First-principles data

- Ge4Se3S [P-1], I substitutional on S (I_S), ordered phase of the alloy: r2SCAN+rVV10 I–Ge nearest-neighbour bond length for charge +1 2.81 Å, distance of the I atom from the lattice site, charge +1 0.04 Å